HSE gives an O dangling bond (backed by one Si) with F in place of the O near the interface of SiO2 on the polar faces of 4H-SiC (3.3 Å into the amorphous SiO<sub>2</sub> from interface 1, the Si face (0001) of 4H-SiC against SiO<sub>2</sub>) (remark: one site in one model) a spin-only total magnetic moment of the supercell, charge state 0 of 0.00 μ_B, a closest-neighbor bond length of the F atom, to Si, charge state 0 of 1.568 Å and an intrinsic atomic orbital (IAO) partial charge of F in charge state 0 of -0.53 e. CCSD(T)//PBE0-D3(BJ) gives the gas-phase reaction BMe2(OEt) → BHMe2 + MeCHO (remark: not checked against measurements) a ΔH(298 K) of reaction of 208.9 kJ/mol. r²SCAN on r²SCAN+rVV10 geometries predicts that a C atom (in a molecule with no bond to the surface; bonded to N and 2 C; C-N 1.36 Å, C-C 1.39 to 1.41 Å) of intact adsorbed benzotriazole on CH<sub>3</sub>-functionalized a-SiO<sub>2</sub> with 4.1 Si-CH<sub>3</sub> sites per nm² (adsorption density 0.69 nm⁻²) (remark: one small patch, and a learned potential made the glass) has a C Bader charge (ground state) of 0.35 e, a Q<sub>Bader</sub> of C (final state, incl. core-hole charge) of -0.80 e and an adsorbate Bader electron gain in the core-hole state (overstates charge transfer) of 0.08. HSE gives the Zn<sub>Si</sub>-H<sub>i</sub> complex in Si (charge 0, spin 1/2, about C1 symmetry, nucleus: Si with 4 Si at 2.36 to 2.37 Å, 3.76 Å from the atom with the most spin) (remark: probably depends on the cell's size; the isotropic part lacks core polarization) a smallest-magnitude principal value of the ²⁹Si hyperfine tensor of -4.86 MHz, a ²⁹Si hyperfine parameter A<sub>2</sub> (principal values ordered by magnitude) of -5.41 MHz and a largest-magnitude principal value of the ²⁹Si hyperfine tensor of -18.9 MHz. r²SCAN-D4//ωB97X-D3(BJ) predicts that the dissociation of ZrClBr<sub>3</sub> into ZrBr<sub>3</sub> and Cl in the gas phase (remark: not checked against measurements) has a D_0 of 4.93 eV. r²SCAN predicts that slip by 1/3[-1-123] on (11-22) in BN [P63mc] (between atomic planes 0.82 Å apart) has a length of the slip vector, b of 4.917 Å. transition-state theory on r²SCAN+rVV10 gives the Mo monomer on a monolayer of Pt strained pseudomorphically to Ir(111) (remark: not checked against measurements; functionals disagree on its spin; the added element's arrangement is assumed; only a scale, as the barrier is under 3 kT) a jump rate per path along the easiest diffusion direction at 400 °C of 1.3e+11 s⁻¹. ωB97M-V//ωB97X-D3(BJ) gives gaseous InMePh (name: methyl(phenyl)indium) a ΔE<sub>relax</sub> (cation, neutral geometry → cation geometry) of -1.13 eV and an energy of the relaxed anion relative to the anion at the neutral geometry of -0.42 eV. transition-state theory with Eckart tunneling on ωB97M-V//ωB97X-D3(BJ) predicts that the reaction of Zn(C<sub>2</sub>H<sub>5</sub>)<sub>2</sub> with N<sub>2</sub>H<sub>4</sub> to form Zn(NH<sub>2</sub>NH)(C<sub>2</sub>H<sub>5</sub>) and C<sub>2</sub>H<sub>6</sub> in the gas phase (remark: this method missed its lab check on rates) has a log10 P<sub>rxn</sub> (per collision, T = 100 °C, high-pressure limit) of -18.1, a log10 P<sub>rxn</sub> (per collision, T = 200 °C, high-pressure limit) of -15.5, a log10 P<sub>rxn</sub> (per collision, T = 300 °C, high-pressure limit) of -13.8 and a log10 P<sub>rxn</sub> (per collision, T = 400 °C, high-pressure limit) of -12.5. GGA-PBEsol gives Hf<sub>0.5</sub>Zr<sub>0.5</sub>O<sub>2</sub> with the monoclinic P21/c structure and 6.25% cationic substitution by Ge (in-plane cell vectors of the polar phase's (001) plane scaled by -2% biaxial strain, own orientation of lowest energy, one special quasi-random Hf<sub>15</sub>Zr<sub>15</sub>Ge<sub>2</sub>O<sub>64</sub> cell) (remark: not checked against measurements) a shortest lattice parameter of the pseudocubic cell of 4.914 Å, an intermediate edge length of the pseudocubic cell of 5.162 Å and a maximum pseudocubic lattice parameter of 5.349 Å. HSE06 on r²SCAN geometries gives a Zn atom (bonded to 4 O at 1.90 to 2.08 Å) in amorphous InGaZnO4 (defect-free, quenched sample 7) (remark: such values missed their lab check; a learned potential made the glass) a C_Q(⁶⁷Zn) of 17.7 MHz. HSE06 on r²SCAN+rVV10 geometries gives tetragonal Fe-doped BaTiO<sub>3</sub> with the Fe_Ti–V_O pair sitting at its 180° (100) domain wall (pseudomorphic to SrTiO<sub>3</sub> in a and b, two-site defect carrying charge +1 at (0.5, 0.5, 0.5) and (0.5, 0.5, 0) in the high-symmetry nonpolar cell, 1 per 65 Å² of DW, motion in the flat-wall approximation) (remark: not checked against measurements; may not be converged with the cell's length) an energy barrier for moving the defect-free domain wall over the same wall area of 0.413 eV.